{"formula": "Cd4TeSe3", "sg": "#215", "xc": "r²SCAN and r²SCAN+rVV10", "highest polar LO phonon frequency [cm-1]": 198}
{"formula": "YBi(BO3)2", "sg": "#148", "xc": "r²SCAN", "highest polar LO phonon frequency [cm-1]": 1345}
{"formula": "K3NaSn3Se8", "sg": "#125", "xc": "r²SCAN and r²SCAN+rVV10", "highest polar LO phonon frequency [cm-1]": 268}
{"formula": "Ba2FeF6", "sg": "#64", "xc": "r²SCAN+U and HSE06", "highest polar LO phonon frequency [cm-1]": 528}
{"formula": "pyrite-type SiN2", "xc": "r²SCAN", "highest polar LO phonon frequency [cm-1]": 912}
{"formula": "orthorhombic LuFeO3", "sg": "#62", "xc": "r²SCAN+U and HSE06", "highest polar LO phonon frequency [cm-1]": 676}
{"formula": "Na2SnO3", "sg": "C2/c", "xc": "r²SCAN", "highest polar LO phonon frequency [cm-1]": 605}
{"formula": "Mn2GaCr3S8", "sg": "#166", "xc": "r²SCAN and PBEsol+U", "highest polar LO phonon frequency [cm-1]": 381}
{"formula": "Sm(OH)2Cl", "sg": "#62", "xc": "r²SCAN", "highest polar LO phonon frequency [cm-1]": 3734}
{"formula": "LaHBr2", "sg": "#194", "xc": "r²SCAN and r²SCAN+rVV10", "highest polar LO phonon frequency [cm-1]": 1124}
{"formula": "NaCuSe", "sg": "#129", "xc": "r²SCAN", "highest polar LO phonon frequency [cm-1]": 204}
{"formula": "RbBe2(BO3)F2", "sg": "#155", "xc": "r²SCAN", "highest polar LO phonon frequency [cm-1]": 1397}
{"formula": "Sr4Bi2O", "sg": "P21/m", "xc": "r²SCAN and r²SCAN+rVV10", "highest polar LO phonon frequency [cm-1]": 437}
{"formula": "marcasite-type FeSe2", "xc": "r²SCAN", "highest polar LO phonon frequency [cm-1]": 353}
{"formula": "CaWF5", "sg": "C2/c", "xc": "r²SCAN+U and HSE06", "highest polar LO phonon frequency [cm-1]": 625}
{"formula": "HfGe2F8", "sg": "#12", "xc": "r²SCAN and r²SCAN+rVV10", "highest polar LO phonon frequency [cm-1]": 620}
{"formula": "Ni2MnSnO6", "sg": "R3", "xc": "r²SCAN+U and HSE06", "highest polar LO phonon frequency [cm-1]": 709}
{"formula": "MgScInS4", "sg": "#74", "xc": "r²SCAN", "highest polar LO phonon frequency [cm-1]": 404}
{"formula": "CaLaAsTe", "sg": "#160", "xc": "r²SCAN and r²SCAN+rVV10", "highest polar LO phonon frequency [cm-1]": 234}
{"formula": "α-MnTe", "sg": "#194", "xc": "PBEsol+U", "highest polar LO phonon frequency [cm-1]": 187}
{"formula": "BiMgF5", "sg": "#15", "xc": "r²SCAN", "highest polar LO phonon frequency [cm-1]": 616}
{"formula": "grattarolaite (Fe3O3(PO4))", "sg": "R3m", "xc": "r²SCAN+U and HSE06", "highest polar LO phonon frequency [cm-1]": 1158}
{"formula": "Sr9Cu2Zn4O14", "sg": "#12", "xc": "r²SCAN", "highest polar LO phonon frequency [cm-1]": 676}
{"formula": "SrTaAsO6", "sg": "#149", "xc": "r²SCAN", "highest polar LO phonon frequency [cm-1]": 721}